Computed values

At the transition-state theory on rev-vdW-DF2//r2SCAN+rVV10 (no better than guessing on published processes) level, the initial uptake of MoCl5 after the inhibitor acetone (100 Pa; a full layer wherever it stays) on bare Mo(110) as against amorphous SiO2 with 4.1 × 10¹⁴ OH/cm² (precursor pressure of 10 Pa) (remark: this method missed its lab check on sticking probabilities; first steps on ideal surfaces, not a film's selectivity; one patch of a glass that a learned potential made; the limits are for a further step that takes 1 s or no time; the slab has a lower form; this approach missed its lab check on selectivity; uptake on Mo(110) is rough; uptake on SiO2 may be too low) shows a lower limit of log10 r_uptake(Mo(110)) − log10 r_uptake(SiO2) at 250 °C of -4.0, a lower limit of log10 r_uptake(Mo(110)) − log10 r_uptake(SiO2) at 400 °C of -6.2, a lower limit of log10 r_uptake(Mo(110)) − log10 r_uptake(SiO2) at 550 °C of -7.5, an upper limit of log10 of the uptake rate on Mo(110) over that on SiO2 at 250 °C of 2.0, an upper limit of log10 of the uptake rate on Mo(110) over that on SiO2 at 400 °C of 2.5 and an upper limit of log10 of the uptake rate on Mo(110) over that on SiO2 at 550 °C of 2.8.